Calculated properties

| compound | symmetry | method | remark | B/G | longitudinal acoustic velocity [km s⁻¹] | shear sound velocity [km s⁻¹] | Debye velocity [km s⁻¹] | T_Debye [K] | minimum lattice thermal conductivity [W/mK] |
|---|---|---|---|---|---|---|---|---|---|
| hexagonal NaC₃O₃N₃H₃Cl | P6₃/mmc | r²SCAN | - | 3.04 | 4.98 | 2.38 | 2.68 | 352 | 1.1 |
| HfAgGe2 | P4/nmm | r²SCAN | metallic, and in good metals electrons carry most of the heat | 1.95 | 4.46 | 2.46 | 2.74 | 313 | 0.77 |
| Ag2HfSn | P4/mmm | r²SCAN | metallic, and in good metals electrons carry most of the heat | 2.80 | 3.81 | 1.87 | 2.10 | 232 | 0.58 |
| tetragonal MgHfZr | P4/nmm | r²SCAN | metallic, and in good metals electrons carry most of the heat | 1.90 | 4.12 | 2.29 | 2.55 | 269 | 0.61 |
| tetragonal Nb₂PtCu | P4/mmm | r²SCAN | metallic, and in good metals electrons carry most of the heat | 2.77 | 5.10 | 2.52 | 2.82 | 337 | 0.90 |
| rhombohedral Co₃B₇O₁₃I | R3c | r2SCAN+U | - | 1.56 | 8.15 | 4.79 | 5.31 | 749 | 2.2 |
| tetragonal CuInGa₄Te₈ | P-42m | r2SCAN+rVV10 | - | 1.81 | 3.37 | 1.90 | 2.12 | 202 | 0.41 |
| monoclinic Sr₂LaZn₂As₄ | C2/m | r2SCAN+rVV10 | metallic, and in good metals electrons carry most of the heat | 1.65 | 4.31 | 2.49 | 2.77 | 283 | 0.61 |
| trigonal Ca₃Au₈Bi | P3m1 | r²SCAN | metallic, and in good metals electrons carry most of the heat | 4.47 | 3.10 | 1.29 | 1.46 | 156 | 0.41 |
| PdV2S6 | C2/m | r2SCAN+rVV10 | metallic, and in good metals electrons carry most of the heat | 1.77 | 4.52 | 2.57 | 2.86 | 327 | 0.80 |
| orthorhombic Zr₂Ag₂In | Cmmm | r²SCAN | metallic, and in good metals electrons carry most of the heat | 2.89 | 4.28 | 2.08 | 2.34 | 257 | 0.64 |
| Ba5SrMg4 | P4/mmm | r²SCAN | metallic, and in good metals electrons carry most of the heat | 1.42 | 2.96 | 1.78 | 1.97 | 164 | 0.28 |